Calculated properties

SnPbMg2SeTe3 (Pm) by HSE06 → ρ 5.197 g cm⁻³, mean nearest-neighbour (NN) spacing 2.784 Å, unit cell dimension a 7.629 Å, b-axis length 4.398 Å, unit-cell parameter c 8.344 Å, ∠(a, c) of the conventional cell 107.4 °